We ran DFT-PBEsol on the (100) surface of ScAu8Ag2 (C2/m) (14.3 Å film) and found that its WF is 4.49 eV. When Hf incorporated on the Pd sublattice in pyrite-type PdN2 (1 of 8 replaced) is calculated with DFT-HSE06, the calculated energy gap between occupied and unoccupied states is 0.000 eV. We ran vdW-DF3-opt2 on the (110) face of Cs2KRhF6 (cesium potassium rhodium fluoride) (Fm-3m, #225) (12.7 Å slab) and found that its calculated band gap Eg is 1.78 eV. When neutral Cu on the Ge site in Rh2CuGe (rhodium copper germanide) (Fm-3m, #225) (32 atoms/cell) is calculated with TPSS, the average DOS within approximately ±0.4 eV of the Fermi level is 0.654 states/eV per atom. We ran DFT-PBEsol on the (010) face of BaVSn2F8 (barium vanadium tin fluoride) (P-1, #2) (11.0 Å slab) and found that its E_vac − E_CBM is 2.50 eV. When Cu incorporated on the Pd sublattice in intermetallic PdAgZn2 (Fm-3m, #225) (1 of 8 replaced) is calculated with DFT-HSE06, the energy of substitution is 1.25 eV. When the (010) surface of MgCu2SiSe3Te (Cm) (4.1 Å film) is calculated with PBEsol+U (remark: doubtful: it includes the strain energy of another functional's geometry), the surface energy γ is 0.45 J m-2. We ran DFT-r2SCAN on a thin film exposing the (11-20) face of intermetallic MgIr2Zn6 (t_film ≈ 7 Å, surface ∥ parent {10-10}_hex) and found that its WF is 4.16 eV.